DFT results

cubic W [Im$\bar{3}$m], kink in the [1$\bar{1}$1]-directed step bounding the (110) terrace, kinked vicinal slabs (13 11 $\bar{4}$) and (11 7 $\bar{2}$) without reconstruction, 9.1 and 7.3 Å between kinks, 9.3 and 8.7 Å terraces, both kink types averaged by r2SCAN+rVV10 on rescaled PBEsol geometries (remark: this method missed its lab check) -> kink formation energy 471 meV, mean distance between thermal kinks (estimated at 25 °C for independent kinks) 1.3e+07 nm, mean distance between thermal kinks (estimated at 200 °C for independent kinks) 14000 nm, mean distance between thermal kinks (estimated at 400 °C for independent kinks) 460 nm
cubic Cu [Fm$\bar{3}$m], kink in the [1$\bar{1}$0]-directed step bounding the (110) terrace, from the unreconstructed (10 11 $\bar{2}$) vicinal surface, kink spacing 10.1 Å, terrace width 9.4 Å by r2SCAN+rVV10 on rescaled PBEsol geometries (remark: this method missed its lab check; not converged with the slab's thickness or the k-mesh) -> kink formation energy 171 meV, mean distance between thermal kinks (estimated at 25 °C for independent kinks) 97 nm, mean distance between thermal kinks (estimated at 200 °C for independent kinks) 8.5 nm, mean distance between thermal kinks (estimated at 400 °C for independent kinks) 2.6 nm
cubic Rh [Fm$\bar{3}$m], kink in the {100}-microfaceted close-packed step (A step) on the (111) surface, from the unreconstructed (659) vicinal surface, kink spacing 9.3 Å, terrace width 8.8 Å by RPBE on rescaled PBEsol geometries (remark: the same calculation in r2SCAN+rVV10 missed its lab check; not converged with the slab's thickness or the k-mesh) -> kink formation energy 172 meV, mean distance between thermal kinks (estimated at 25 °C for independent kinks) 110 nm, mean distance between thermal kinks (estimated at 200 °C for independent kinks) 9.2 nm, mean distance between thermal kinks (estimated at 400 °C for independent kinks) 2.8 nm